an optimally tuned hybrid (PBE-based) predicts that LuAuO$_{2}$ in No. 166 has an optimally tuned α$_{SR}$ of 31.9 % and a spatial spread of the Wannier orbital on which the hybrid functional is tuned of 1.32 Å².
r²SCAN+rVV10 predicts that LiAlSe2 in No. 122 has a ΔE$_{f}$ of -1.25 eV/atom.
r2SCAN predicts that Ba3Sc2O6 in I4/mmm has a κ$_{L}$ along the highest-κ direction at 300 K (r2SCAN, BTE) of 5.03 W m-1 K-1.
r2SCAN predicts that TaNb$_{2}$VTe$_{8}$ in No. 2 has a mean atomic volume of 28.1 Å³ per atom.
Boltzmann equation in the hybrid HSE06 gives BaSrO$_{2}$ in No. 166 a coherence (tunnelling) conductivity normalised to total κ$_{L}$ at 300 K (HSE06 + BTE) of 6.64 %, a κ$_{ph}$ anisotropy ratio (max/min, 300 K, HSE06-BTE) of 1.02, a smallest principal value of the HSE06 BTE lattice thermal conductivity tensor at 300 K of 3.60 W m-1 K-1, an average phonon linewidth-to-frequency ratio at 300 K from the Boltzmann transport equation with HSE06 of 5.15 % and an orientation-averaged phonon thermal conductivity at 300 K calculated with the HSE06 hybrid functional of 3.64 W m-1 K-1.
r2SCAN predicts that perovskite calcium iridate has a G of 72 GPa and a Young's modulus of 191 GPa.
r2SCAN predicts that SrPd$_{2}$Ge$_{2}$ in No. 139 has a mean atomic volume of 19.9 Å³ per atom.
LDA gives the (11$\bar{2}$0) surface plane of Y$_{3}$Pd$_{2}$ in No. 148 a surface energy per unit area of 1.23 J m⁻².